SevenNet-l3i5 (machine-learned potential) run on NaSc2FeO6 (space group R-3) finished: bulk elastic modulus = 66 GPa
GFN1-xTB (tight binding) run on Ge5Si (space group P3m1), (0001) biaxial strain, ε = +2% finished: E_strain = 7.844 meV per atom, ⟨σ_∥⟩ (tension positive) = 2.531 GPa
r²SCAN run on VMnAs (space group P4/nmm) (remark: doubtful: it relaxed to a cell whose proportions differ from the given one's by over 8%) finished: electronic density of states near the Fermi level (within about 0.2 eV) = 0.830 states/eV per atom
GGA-PBE run on NaInO2 (sodium indate) (space group P4mm) (remark: doubtful) finished: average of the 4 shortest interatomic distances from the Na site = 2.522 Å
PET-OMat-S (machine-learned potential) run on RuPdSi2 (space group P2_1/m) finished: arithmetic mean of the Voigt and Reuss shear moduli = 81.93 GPa, E_VRH = 211.6 GPa
PBE+U run on NbVO2F3 (space group P-1) finished: net magnetization = 0.00 μB per atom
r²SCAN run on ZnAuLa2 (space group P4/mmm), (001) biaxial strain, ε = +0.8% finished: electronic density of states near the Fermi level (within about 0.2 eV) = 0.806 states/eV per atom
GGA-PBE run on Sn2Au2CuAg (space group Immm), (010) biaxial strain, ε = -2% finished: electronic density of states near the Fermi level (within about 0.2 eV) = 0.336 states/eV per atom, ⟨σ_∥⟩ (tension positive) = -2.217 GPa
r²SCAN run on InCu2ScO4 (space group C2/m), uniaxial strain ∥ [001]: +0.75% finished: d_max from In to its first coordination shell = 2.205 Å, mean lateral strain ε_lat = -0.187 %
PW91 run on Sc2AlGaO6 (space group R3) (remark: doubtful: it includes the strain energy of another functional's geometry) finished: formation energy from the elements = -3.05 eV/atom
GGA-PBE run on Ti8Si5Ge3 (space group C2/m), (100) biaxial strain, ε = -2% (remark: doubtful: the average over energy may be far from the value at the Fermi level itself, and can even change the other way) finished: electronic density of states near the Fermi level (within about 0.4 eV) = 0.561 states/eV per atom
SevenNet-0 (machine-learned potential) run on SrPbO3 (strontium plumbate) (space group Pm-3m) finished: arithmetic mean of the Voigt and Reuss shear moduli = 59.24 GPa, E_VRH = 149.0 GPa, C11 = 219.6 GPa, C12 = 44.07 GPa, C44 = 45.31 GPa, VRH Poisson's ratio = 0.258
WC run on ZrCr2CN2 (space group I4mm), (001) biaxial strain, ε = -1.2% finished: net magnetization = 0.76 μB per atom
r²SCAN run on HfSn2SiO8 (space group R3m) finished: crystal density = 3.103 g/cm3, average nearest-neighbor distance = 1.785 Å, unit-cell parameter a = 5.930 Å, c lattice constant = 30.16 Å, average of the 4 shortest interatomic distances from the Hf site = 1.906 Å
PET-OMat-S (machine-learned potential) run on B20 cobalt monosilicide (space group P2_13), (001) biaxial strain, ε = +1% finished: E_strain = 2.554 meV per atom, ⟨σ_∥⟩ (tension positive) = 3.709 GPa
vdW-DF-cx run on Cu3MgO4 (space group P-43m), under 8 GPa finished: electronic density of states near the Fermi level (within about 0.2 eV) = 1.061 states/eV per atom, largest atomic spin magnetic moment = 0.000 μB